We ran r2SCAN+SOC on V7Rh (I4/mmm) and found that its calculated bandgap energy is 0.00 eV.
When Mn$_3$FeAu$_8$Zn$_4$ (Pm-3m) is calculated with MS2, the net magnetization is 0.96 μB/atom.
When the (100) surface of TaNbW6 (Imm2) (7.9 Å film) is calculated with PBEsol, the work function φ is 4.25 eV.
When Pd$_3$MnPtNi$_7$ (Pmm2) is calculated with PBEsol, the lattice parameter a is 3.667 Å, the b lattice parameter is 3.681 Å, the c is 10.79 Å, the crystallographic density D$_x$ is 11.17 g cm⁻³, the average distance from each atom to its closest neighbor is 2.544 Å and the mean separation ⟨d⟩ between manganese and its 12 closest neighbors is 2.605 Å.
When BaIr$_2$ (P4$_3$32) is calculated with PBEsol, the mean atomic volume is 25.0 Å^3/atom.
We ran PBEsol+DMFT on the (001) facet of Ni$_4$Al (I4/m) (3.5 Å film) and found that its max. long-lived d moment (PM state) is 0.293 μB, its maximum short-time (τ = 0) d-shell moment is 1.003 μB and its quasiparticle mass enhancement factor m*/m$_b$ is 2.262.
We ran OFR2 on Sr2CaRuO6 (Fm-3m) (remark: not the ground state) and found that its mean atomic volume is 13.7 Å^3/atom.
When the (100) facet of Ca$_4$Mg (I4/m) (9.6 Å film) is calculated with MEAM (force field), the γ$_{surf}$ is 0.47 J/m².
We ran r2SCAN+D3(BJ) on $\mathrm{V_{Ta}}^{0}$ in TaPt$_2$S$_3$Se$_3$ (P3m1) (36-atom cell) and found that its average outward relaxation of the first-neighbor shell around the defect is -0.014 Å and its maximum host-atom displacement is 0.115 Å.
We ran PBEsol on Sc$_4$Pt$_2$PdCu (R-3m) and found that its density of states within about 0.4 eV of the Fermi energy is 0.663 states/eV per atom.
We ran r2SCAN+rVV10 on $\mathrm{Ti_{Hf}}$ (13-fold site) in Hf$_3$Cu (P4/mmm) (1 in 24) and found that its density of states within about 0.4 eV of the Fermi energy is 0.875 states/eV per atom.
We ran HSE06 on RbGaP (C2/m) and found that its mean atomic volume is 25.8 Å^3/atom.
When a neutral Sr-on-Ba antisite (next to 3 Ba, 12 Mg and 1 Sr) in Ba3SrMg8 (P3m1) (36-atom cell) is calculated with r2SCAN, the average outward relaxation of the first-neighbor shell around the defect is -0.027 Å and the maximum host-atom displacement is 0.049 Å.
When O substituting for P (site 2 of 6) in GaB5P6 (P3m1) (5.56% O) is calculated with PBEsol, the density of states within about 0.4 eV of the Fermi energy is 0.096 states/eV per atom.
When WPd$_4$ (R-3m) is calculated with r2SCAN, the calculated bandgap energy is 0.00 eV.
We ran HSE06 on thortveitite-type zinc pyrovanadate and found that its strong-absorption onset (α = 10 μm⁻¹) is 3.716 eV, its optical reflectivity at a wavelength of 589 nm is 15.41 %, its optical constant n at 589 nm is 2.293, its extinction coefficient κ (λ = 589 nm) is 0.000, its optical constant n at 193 nm is 2.357 and its extinction coefficient κ (λ = 193 nm) is 1.206.
We ran PET-OMat-S (machine-learned potential) on BeCdSi2P4 (Ama2) and found that its ΔE$_f$ is -0.16 eV atom⁻¹.
When the (100) facet of Cd$_3$Zn$_2$SeTe$_4$ (I-4m2) (6.6 Å film) is calculated with HSE06, the calculated bandgap energy is 1.98 eV.
We ran r2SCAN on P substituting for S in SrS2 (C2/c) (1 in 16) and found that its lattice parameter a is 9.123 Å, its b lattice parameter is 4.572 Å, its c is 8.470 Å, its mean distance between the dopant and the closest atom is 2.095 Å and its ΔV/V (per-atom volumes) is 0.605 %.
We ran r2SCAN on HgZnTe$_2$ (P3m1) and found that its lattice parameter a is 4.469 Å and its c is 14.80 Å.
We ran HSE06 on $\mathrm{V_{Sb}}^{0}$ (site 1 of 2) in FrRbSb$_3$ (Fmmm) (30-atom cell, from the pure elements) (remark: doubtful: it includes the strain energy of another functional's geometry) and found that its formation energy is 1.49 eV.
When CaBiO$_3$ (R-3) is calculated with r2SCAN, the mean atomic volume is 15.1 Å^3/atom.
When $\mathrm{Nb_{Ru}}^{0}$ (site 1 of 2) in Nb$_5$Ru$_3$ (P4/mmm) (32-atom cell) is calculated with r2SCAN, the average outward relaxation of the first-neighbor shell around the defect is 0.014 Å and the maximum host-atom displacement is 0.028 Å.
We ran r2SCAN on $\mathrm{Pd_{Mo}}^{0}$ in MoPd$_4$ (R-3m) (35-atom cell, Pd-rich) and found that its formation energy is -0.64 eV.